First-principles data

formula & symmetry & functional & result \\
\hline
NaCu$_{3}$Te$_{2}$ & R$\bar{3}$m & r2SCAN & E$_{f}$ -0.29 eV per atom \\
TlNbOI$_{4}$ & C2 & HSE06 & computed E$_{g}$^dir 1.26 eV \\